- BaSnSiS4 in P21/m: r2SCAN+rVV10 shifted to the HSE06 gap n_b(589 nm) 2.65, n(589 nm) at 15° from c 2.67, real part of the refractive index at 589 nm with the electric field 37° off the a axis 2.74
- Sr6ScCr(BO3)6 in #148: r2SCAN+U total magnetic moment per atom 0.09 Bohr magnetons per atom